First-principles data

With MACE-MPA-0 (machine-learned potential), we obtain for Y₃Si₂N₃O₄ (space group I4̄m2, #119) a G_VRH of 128.8 GPa, a polycrystalline Young's modulus (Hill) of 320.1 GPa, an elastic tensor component C11 of 367.1 GPa, an elastic tensor component C12 of 163.5 GPa, an elastic tensor component C13 of 140.7 GPa and an elastic tensor component C33 of 269.4 GPa.
Calculations on SrZrPt₂Zn₂ (space group P3̄m1, #164) with PET-OMAD-S (machine-learned potential) yield a G_VRH of 25.52 GPa, a polycrystalline Young's modulus (Hill) of 69.24 GPa, an elastic tensor component C11 of 152.3 GPa, an elastic tensor component C12 of 108.1 GPa, an elastic tensor component C13 of 42.37 GPa and an elastic tensor component C33 of 91.57 GPa.
With PET-OMat-S (machine-learned potential), we obtain for Re2GaC (space group P63/mmc) a G_VRH of 30.68 GPa, a polycrystalline Young's modulus (Hill) of 88.16 GPa, an elastic tensor component C11 of 261.2 GPa, an elastic tensor component C12 of 221.9 GPa, an elastic tensor component C13 of 195.1 GPa and an elastic tensor component C33 of 348.5 GPa.
With PET-OMat-S (machine-learned potential), we obtain for RhGaS (space group Pmn21) a G_VRH of 48.29 GPa, a polycrystalline Young's modulus (Hill) of 126.4 GPa, a Hill-averaged Poisson ratio of 0.308, a polycrystalline longitudinal sound velocity of 5.050 km/s, a transverse sound velocity v_t of the polycrystalline aggregate of 2.658 km/s and a Debye characteristic temperature from elastic data of 347.0 K.
With DFT (r2SCAN), we obtain for KRb3I4Br2Cl2 (space group P1) a G_VRH of 3.88 GPa, a polycrystalline Young's modulus (Hill) of 10.35 GPa, a highest Gamma-point phonon wavenumber of the calculated cell of 184.2 cm⁻¹, an E_mix (ref. Rb₂I₂BrCl and K₂I₂BrCl, both Cm) of 5.097 meV per atom, a Hill-averaged Poisson ratio of 0.332 and a polycrystalline longitudinal sound velocity of 2.153 km/s.
Calculations on NiRhPt₄Al₆ (space group I4/mmm, #139) with PET-OMat-S (machine-learned potential) yield a G_VRH of 38.30 GPa, a polycrystalline Young's modulus (Hill) of 105.3 GPa, an elastic tensor component C11 of 219.8 GPa, an elastic tensor component C12 of 110.5 GPa, an elastic tensor component C13 of 137.6 GPa and an elastic tensor component C33 of 131.9 GPa.
Calculations on strontium hexafluoroplumbate (SrPbF₆) (space group P312, #149) with PET-MAD-S 1.6 (machine-learned potential) yield a G_VRH of 14.25 GPa, a polycrystalline Young's modulus (Hill) of 34.87 GPa, an elastic tensor component C11 of 27.04 GPa, an elastic tensor component C12 of 10.92 GPa, an elastic tensor component C13 of 20.07 GPa and an elastic tensor component C33 of 51.24 GPa.
With PET-MAD-S 1.6 (machine-learned potential), we obtain for BaMg2AgGa (space group I4mm) a G_VRH of 16.95 GPa, a polycrystalline Young's modulus (Hill) of 44.70 GPa, an elastic tensor component C11 of 61.03 GPa, an elastic tensor component C12 of 26.52 GPa, an elastic tensor component C13 of 35.82 GPa and an elastic tensor component C33 of 51.84 GPa.
Calculations on MgPd2Ga (space group Cmcm) with PET-OMat-S (machine-learned potential) yield a G_VRH of 25.27 GPa, a polycrystalline Young's modulus (Hill) of 70.65 GPa, a Hill-averaged Poisson ratio of 0.398, a polycrystalline longitudinal sound velocity of 4.253 km/s, a transverse sound velocity v_t of the polycrystalline aggregate of 1.751 km/s and a Debye characteristic temperature from elastic data of 236.8 K.
With DFT-PBEsol, we obtain for ordered Al₂Te₀.₅S₂.₅ (space group P1, #1) a G_VRH of 22.51 GPa, a polycrystalline Young's modulus (Hill) of 56.12 GPa, a highest Gamma-point phonon wavenumber of the calculated cell of 481.1 cm⁻¹, an E_mix (ref. Al₂Te₃ and Al₂S₃, both Cc) of 24.04 meV per atom, a Hill-averaged Poisson ratio of 0.246 and a polycrystalline longitudinal sound velocity of 4.806 km/s.
Calculations on Be2Si2PBi3 (space group C2) with PET-OMat-S (machine-learned potential) yield a G_VRH of 33.82 GPa, a polycrystalline Young's modulus (Hill) of 84.20 GPa, a Hill-averaged Poisson ratio of 0.245, a polycrystalline longitudinal sound velocity of 4.034 km/s, a transverse sound velocity v_t of the polycrystalline aggregate of 2.345 km/s and a Debye characteristic temperature from elastic data of 265.9 K.
With DFT-PBEsol, we obtain for ordered YSb₀.₂₅As₀.₇₅ (space group Pm3̄m, #221) a G_VRH of 50.03 GPa, a polycrystalline Young's modulus (Hill) of 123.5 GPa, a highest Gamma-point phonon wavenumber of the calculated cell of 223.1 cm⁻¹, an E_mix (ref. YSb and YAs, both Fm3̄m) of 44.21 meV per atom, a Hill-averaged Poisson ratio of 0.235 and a polycrystalline longitudinal sound velocity of 4.977 km/s.
Calculations on ordered CdIn₁.₅Ga₀.₅O₄ (space group R3̄m, #166) with DFT-PBEsol yield a G_VRH of 48.30 GPa, a polycrystalline Young's modulus (Hill) of 130.5 GPa, an elastic tensor component C11 of 227.8 GPa, an elastic tensor component C12 of 120.5 GPa and an elastic tensor component C13 of 99.00 GPa.
Calculations on ordered Cd₀.₂Zn₀.₈S₀.₆Te₀.₄ (space group Imm2, #44) with PET-OMat-S+D3(BJ) (machine-learned potential) yield a G_VRH of 22.46 GPa, a polycrystalline Young's modulus (Hill) of 59.81 GPa, a Hill-averaged Poisson ratio of 0.332, a polycrystalline longitudinal sound velocity of 4.204 km/s, a transverse sound velocity v_t of the polycrystalline aggregate of 2.109 km/s and a Debye characteristic temperature from elastic data of 244.6 K.
With PET-OMat-S (machine-learned potential), we obtain for Mg₅Au₃ (space group Cmmm, #65) a G_VRH of 26.78 GPa, a polycrystalline Young's modulus (Hill) of 70.08 GPa, a Hill-averaged Poisson ratio of 0.308, a polycrystalline longitudinal sound velocity of 3.512 km/s, a transverse sound velocity v_t of the polycrystalline aggregate of 1.848 km/s and a Debye characteristic temperature from elastic data of 231.1 K.
Calculations on In4GaAs3Sb2 (space group R3m) with SOGGA yield a G_VRH of 22.35 GPa, a polycrystalline Young's modulus (Hill) of 58.65 GPa, an elastic tensor component C11 of 82.92 GPa, an elastic tensor component C12 of 38.57 GPa, an elastic tensor component C13 of 31.57 GPa and an elastic tensor component C33 of 98.55 GPa.
With EAM (force field), we obtain for MoCuAl (space group Imma, #74) a G_VRH of 50.71 GPa, a polycrystalline Young's modulus (Hill) of 135.8 GPa, a Hill-averaged Poisson ratio of 0.339, a polycrystalline longitudinal sound velocity of 5.475 km/s, a transverse sound velocity v_t of the polycrystalline aggregate of 2.702 km/s and a Debye characteristic temperature from elastic data of 367.4 K.
With SevenNet-0 (machine-learned potential), we obtain for Au₂Ni₃AgIn₂ (space group C222, #21) a G_VRH of 16.14 GPa, a polycrystalline Young's modulus (Hill) of 46.42 GPa, a highest Gamma-point phonon wavenumber of the calculated cell of 184.5 cm⁻¹, an E_mix (ref. AuAg₂In and AuNi₂In, both I4̄m2) of 40.88 meV per atom, a Hill-averaged Poisson ratio of 0.439 and a polycrystalline longitudinal sound velocity of 3.539 km/s.
With DFT-PBEsol, we obtain for KCdSbBr₆ (space group P312, #149) a G_VRH of 4.76 GPa, a polycrystalline Young's modulus (Hill) of 12.67 GPa, an elastic tensor component C11 of 27.00 GPa, an elastic tensor component C12 of 15.19 GPa, an elastic tensor component C13 of 9.02 GPa and an elastic tensor component C33 of 10.58 GPa.
Calculations on BaMgSbF (space group P4/nmm) with PET-OMAD-S (machine-learned potential) yield a G_VRH of 22.69 GPa, a polycrystalline Young's modulus (Hill) of 56.94 GPa, an elastic tensor component C11 of 83.08 GPa, an elastic tensor component C12 of 14.66 GPa, an elastic tensor component C13 of 28.44 GPa and an elastic tensor component C33 of 46.08 GPa.
With PET-OMat-S (machine-learned potential), we obtain for AuInTe₄ (space group C2/m, #12) a G_VRH of 11.36 GPa, a polycrystalline Young's modulus (Hill) of 28.90 GPa, a Hill-averaged Poisson ratio of 0.272, a polycrystalline longitudinal sound velocity of 2.220 km/s, a transverse sound velocity v_t of the polycrystalline aggregate of 1.242 km/s and a Debye characteristic temperature from elastic data of 131.2 K.
Calculations on Mo3Mn3Ir3SiGe2 (space group Imm2) with MACE-MPA-0 (machine-learned potential) yield a G_VRH of 91.05 GPa, a polycrystalline Young's modulus (Hill) of 242.3 GPa, a highest Gamma-point phonon wavenumber of the calculated cell of 298.5 cm⁻¹, an E_mix (ref. MoMnIrSi and MoMnIrGe, both F4̄3m) of 4.251 meV per atom, a Hill-averaged Poisson ratio of 0.330 and a polycrystalline longitudinal sound velocity of 5.490 km/s.
Calculations on Al₃NPAs (space group P3m1, #156) with DFT-PBEsol yield a G_VRH of 37.74 GPa, a polycrystalline Young's modulus (Hill) of 99.88 GPa, an elastic tensor component C11 of 137.4 GPa, an elastic tensor component C12 of 71.30 GPa, an elastic tensor component C13 of 57.59 GPa and an elastic tensor component C33 of 207.1 GPa.
With DFT-PBEsol, we obtain for CaAuSi (space group Pmma, #51) a G_VRH of 25.45 GPa, a polycrystalline Young's modulus (Hill) of 68.06 GPa, a ħω_p (directional average) of 4.448 eV, an orientationally averaged ρλ figure of merit of 18.55 10⁻¹⁶ Ω m², a Hill-averaged Poisson ratio of 0.337 and a polycrystalline longitudinal sound velocity of 3.895 km/s.
Calculations on Zn2TiSe2S2 (space group Fmm2) with DFT-PBEsol yield a G_VRH of 17.90 GPa, a polycrystalline Young's modulus (Hill) of 46.05 GPa, a Hill-averaged Poisson ratio of 0.286, a polycrystalline longitudinal sound velocity of 3.770 km/s and a transverse sound velocity v_t of the polycrystalline aggregate of 2.063 km/s.
With DFT (LDA), we obtain for BaCa₃Pd (space group Pm3̄m, #221) a G_VRH of 12.16 GPa, a polycrystalline Young's modulus (Hill) of 31.86 GPa, an elastic tensor component C11 of 50.86 GPa, an elastic tensor component C12 of 16.46 GPa, an elastic tensor component C44 of 9.61 GPa and a Hill-averaged Poisson ratio of 0.310.
Calculations on Ag₂NbAsO₆ (space group P1̄, #2) with SevenNet-l3i5 (machine-learned potential) yield a G_VRH of 17.64 GPa, a polycrystalline Young's modulus (Hill) of 47.47 GPa, a Hill-averaged Poisson ratio of 0.346, a polycrystalline longitudinal sound velocity of 3.795 km/s, a transverse sound velocity v_t of the polycrystalline aggregate of 1.843 km/s and a Debye characteristic temperature from elastic data of 248.2 K.
Calculations on SrPd₂SiAs (space group I4mm, #107) with PET-OMAD-S (machine-learned potential) yield a G_VRH of 44.71 GPa, a polycrystalline Young's modulus (Hill) of 116.2 GPa, an elastic tensor component C11 of 161.6 GPa, an elastic tensor component C12 of 51.56 GPa, an elastic tensor component C13 of 73.59 GPa and an elastic tensor component C33 of 151.8 GPa.
With PET-MAD-S 1.6 (machine-learned potential), we obtain for LuZrZnCd (space group I4/mmm, #139) a G_VRH of 24.10 GPa, a polycrystalline Young's modulus (Hill) of 65.44 GPa, an elastic tensor component C11 of 119.6 GPa, an elastic tensor component C12 of 35.99 GPa, an elastic tensor component C13 of 72.55 GPa and an elastic tensor component C33 of 89.43 GPa.
Calculations on BaSr₂O₃ (space group Immm, #71) with DFT (LDA) yield a G_VRH of 52.70 GPa, a polycrystalline Young's modulus (Hill) of 133.7 GPa, a Hill-averaged Poisson ratio of 0.268, a polycrystalline longitudinal sound velocity of 5.402 km/s and a transverse sound velocity v_t of the polycrystalline aggregate of 3.041 km/s.
With DFT-PBEsol, we obtain for RbNaZnO₂ (space group C2/m, #12) a G_VRH of 27.99 GPa, a polycrystalline Young's modulus (Hill) of 69.53 GPa, a highest Gamma-point phonon wavenumber of the calculated cell of 510.9 cm⁻¹, a Hill-averaged Poisson ratio of 0.242, a polycrystalline longitudinal sound velocity of 4.348 km/s and a transverse sound velocity v_t of the polycrystalline aggregate of 2.536 km/s.
With DFT (r2SCAN), we obtain for Mg4Pt3AuSb4 (space group P-43m) a G_VRH of 39.75 GPa, a polycrystalline Young's modulus (Hill) of 104.8 GPa, a highest Gamma-point phonon wavenumber of the calculated cell of 248.0 cm⁻¹, a Hill-averaged Poisson ratio of 0.318, a polycrystalline longitudinal sound velocity of 4.082 km/s and a transverse sound velocity v_t of the polycrystalline aggregate of 2.108 km/s.